DFT results

## bare W(110) surface, reaction MoCl5 → MoCl4* + Cl* at a full inhibitor layer of phenol (bound by phenol → C6H5O* + ½ H2; 2.7 per nm²), less one molecule per cell,, A = 1.48 nm², P = 10 Pa
transition-state theory on r2SCAN+rVV10 results
remark: not checked against measurements; with estimated vibrations
log10 of the prefactor of the reaction from the adsorbed state in s⁻¹ (400 °C): 13.2
log10 of the rate constant of the reaction from the adsorbed state in s⁻¹ (400 °C): 11.8

## hydroxylated (-111) surface of monoclinic HfO<sub>2</sub> with terminal and bridging OH coverages of 2.3 and 2.3 nm⁻², respectively, reaction O-H* + HfCl4 → O-HfCl3* + HCl at a full inhibitor layer of butanethiol (bound by BuSH + OH* → C4H9S* + H2O; 3.8 per nm²), A = 1.31 nm², P = 10 Pa
transition-state theory on optB88-vdW//r2SCAN+rVV10 results
remark: not checked against measurements; from a constrained structure, not a true saddle; the true top may be higher; with estimated vibrations
log10 of the rate constant of the reaction from the adsorbed state in s⁻¹ (250 °C): -1.8

## clean TiN(100) surface, reaction [C4H9S]* + Mo(CO)6 → [C4H9S]Mo(CO)5* + CO at a full inhibitor layer of butanethiol (bound by BuSH → C4H9S* + ½ H2; 5.6 per nm²), in-plane cell area 1.78 nm²
rev-vdW-DF2//r2SCAN+rVV10 results
remark: not checked against measurements; from a constrained structure, not a true saddle; its electronic state is in doubt; the reference layer relaxed to a lower form
activation barrier (from the adsorbed state): 5.43 eV

## amorphous SiO2 with 4.1 OH per nm², carrying the product of O-H* + Mo(PhEt)2 → O-Mo(PhEt)(PhEt·H)*, reaction Mo(PhEt)(PhEt·H)* + H2 → MoH(PhEt)(PhEt·H)* + H* (with that H on an atom that held the fragment, and then MoC16H22 leaves to the gas), 1.45 nm² cell
HSE06-D3(BJ)//r2SCAN+rVV10 results
remark: not checked against measurements; a lower path may exist; an approximate top, which may be no true saddle; one patch of a glass that a learned potential made; the precursor's own reaction is doubtful; the saddle covers only part of the step; the slab has a lower form
activation barrier (from the adsorbed state): 0.95 eV
transition-state energy (relative to the separated reactants): 0.85 eV

## amorphous Si3N4 with 4.3 NH2 and 4.3 NH per nm², reaction Ru(tmm)(CO)3 → Ru(tmm)(CO)2* + CO (Ru(tmm)(CO)3 = tricarbonyl(trimethylenemethane)ruthenium) at a full inhibitor layer of pinacolborane (bound by HBpin + H* → BC6H12O2* + H2; 1.7 per nm²), less one molecule per cell,, 1.16 nm² cell
HSE06-D3(BJ)//r2SCAN+rVV10 results
remark: not checked against measurements; an unconfirmed saddle; its edge-sharing tetrahedra may be unusually reactive; one patch of a glass that a learned potential made; the slab has a lower form
transition-state energy (relative to the separated reactants): 0.90 eV
activation barrier (from the adsorbed state): 1.78 eV
shift of the transition-state energy by the inhibitor (inhibited less uninhibited surface, each at its best site): 0.06 eV

## bare Cu(111) surface, reaction Ru(tmm)(CO)3 → Ru(tmm)(CO)2* + CO* (Ru(tmm)(CO)3 = tricarbonyl(trimethylenemethane)ruthenium) at a full inhibitor layer of isopropanol (bound by iPrOH → C3H7O* + ½ H2; 3.4 per nm²), in-plane cell area 1.48 nm²
r2SCAN+rVV10 results
remark: not checked against measurements; the inhibitors move aside, over an unknown barrier; the top may be a constrained point on the way into the layer
transition-state energy (relative to the separated reactants): 0.55 eV
shift of the transition-state energy by the inhibitor (inhibited less uninhibited surface, each at its best site): 1.18 eV

## 2×1 reconstruction of Si(100) with one NH<sub>2</sub> and one H coadsorbed on each dimer and NH<sub>2</sub> at the same end of every dimer in a row, reaction Si-H* + MoOCl4 → Si-Cl* + MoHOCl3, A = 1.18 nm², P = 10 Pa
transition-state theory on optB88-vdW//r2SCAN+rVV10 results
remark: r2SCAN+rVV10 missed its lab check on sticking probabilities; an electron probably moves on adsorption; with estimated vibrations
log10 of the net rate per site in s⁻¹, ignoring competing reactions (150 °C): 3.3
log10 of the net rate per site in s⁻¹, ignoring competing reactions (250 °C): 4.1
log10 of the net rate per site in s⁻¹, ignoring competing reactions (350 °C): 4.0
log10 of the net rate per site in s⁻¹, ignoring competing reactions (450 °C): 3.8

## bare Ru(0001) surface, reaction HfCp(NMe2)3 → C11H22HfN3* + H* (by C-H scission; HfCp(NMe2)3 = (cyclopentadienyl)tris(dimethylamido)hafnium) at a full inhibitor layer of butyltrihydroxysilane (bound by Si(nBu)(OH)3 → SiC4H11O3* + ½ H2; 5.1 per nm²), less one molecule per cell,, in-plane cell area 1.57 nm²
optB88-vdW//r2SCAN+rVV10 results
remark: not checked against measurements; a product has no bond to the surface, and might desorb; the reference layer relaxed to a lower form
reaction energy (from the separated reactants to the adsorbed products): 0.41 eV

## Al<sub>2</sub>O<sub>3</sub> (amorphous, bare surface), reaction [C6H6N]* + Ru(tmm)(CO)3 → [C6H6N]Ru(tmm)(CO)2* + CO (Ru(tmm)(CO)3 = tricarbonyl(trimethylenemethane)ruthenium) at a full inhibitor layer of aniline (bound by aniline → C6H6N* + H*; 2.7 per nm²), less one molecule per cell,, in-plane cell area 1.11 nm²
r2SCAN+rVV10 results
remark: not checked against measurements; one patch of a glass that a learned potential made
reaction energy (from the separated reactants to the adsorbed products): 0.94 eV
reaction energy (from the separated reactants to the separated products): 1.32 eV

## Si<sub>0.5</sub>Ge<sub>0.5</sub>(100) with OH on each dimer's Si and H on its Ge, on alternate sides of the row, reaction O-H* + Hf(NMe2)4 → O-Hf(NMe2)3* + HNMe2 (Hf(NMe2)4 = tetrakis(dimethylamido)hafnium), A = 1.22 nm², P = 10 Pa
transition-state theory on r2SCAN+rVV10 results
remark: this method missed its lab check on sticking probabilities; an upper limit; no saddle was found; one random arrangement of the alloy
log10 of the reaction probability per collision (250 °C): 0.0

## bare Co(0001) surface, reaction C4H10O3P* + H2 → BuPO3H2 + H* at a full inhibitor layer of butylphosphonic acid (bound by BuPO3H2 → PC4H10O3* + ½ H2; 5.4 per nm²), in-plane cell area 1.47 nm²
optB88-vdW//r2SCAN+rVV10 results
remark: r2SCAN+rVV10 missed its lab check on layers' densities and losses
transition-state energy (relative to the separated reactants): 0.97 eV
largest barrier from a minimum on the path itself: 0.74 eV
reaction energy (from the separated reactants to the adsorbed products): 0.37 eV
reaction energy (from the separated reactants to the separated products): 1.70 eV
desorption energy of the gaseous product: 1.33 eV

## bare C54-TiSi2(001), reaction Ru(acac)3 → C15H20O6Ru* + H* (by C-H scission; Ru(acac)3 = tris(acetylacetonato)ruthenium), 1.57 nm² cell, gas at 10 Pa
transition-state theory on r2SCAN+rVV10 results
remark: this method missed its lab check on sticking probabilities; assumes that the H is carried off; crowded by its periodic images; other bonds change too; the adsorbed molecule has a nearly broken bond; the slab has a lower form
log10 of the net rate per site in s⁻¹, ignoring competing reactions (150 °C): 1.5
log10 of the net rate per site in s⁻¹, ignoring competing reactions (250 °C): 3.5
log10 of the net rate per site in s⁻¹, ignoring competing reactions (350 °C): 4.0
log10 of the net rate per site in s⁻¹, ignoring competing reactions (450 °C): 4.0

## (0001)-oriented hexagonal La<sub>2</sub>O<sub>3</sub> with a hydroxyl-terminated surface carrying 10.0 OH sites per nm², reaction Ru(tmm)(CO)3 → Ru(tmm)(CO)2* + CO (Ru(tmm)(CO)3 = tricarbonyl(trimethylenemethane)ruthenium) at a full inhibitor layer of butanethiol (bound by BuSH + OH* → C4H9S* + H2O; 5.8 per nm²), in-plane cell area 1.20 nm²
ωB97M-V//r2SCAN+rVV10 results
remark: not checked against measurements; from a constrained structure, not a true saddle; the slab has a lower form; the surface has many forms, and lower ones may exist
transition-state energy (relative to the separated reactants): 7.84 eV
activation barrier (from the adsorbed state): 8.26 eV
shift of the transition-state energy by the inhibitor (inhibited less uninhibited surface, each at its best site): 7.04 eV

## Cu<sub>2</sub>O(100), 5.6 bridging OH per nm², as native-oxide model for Cu, with O-MoO<sub>2</sub>Br* from MoO<sub>2</sub>Br<sub>2</sub> + O-H* → O-MoO<sub>2</sub>Br* + HBr, reaction MoO2Br* + H2 → MoHO2* + HBr, in-plane cell area 1.43 nm²
rev-vdW-DF2//r2SCAN+rVV10 results
remark: not checked against measurements
activation barrier (from the adsorbed state): 1.46 eV
transition-state energy (relative to the separated reactants): 1.36 eV
reaction energy (from the separated reactants to the adsorbed products): 1.10 eV
reaction energy (from the separated reactants to the separated products): 1.39 eV
desorption energy of the gaseous product: 0.29 eV